Calculated properties

r2SCAN+rVV10 gives CsCd3Br7 [C2/m] a cell volume per atom of 30.5 A^3/atom.
r2SCAN shifted to the HSE06 gap gives TlSrF3 [R3c] a real part of the refractive index at 589 nm with the electric field perpendicular to c of 1.68 and an index of refraction along c at a wavelength of 589 nm of 1.69.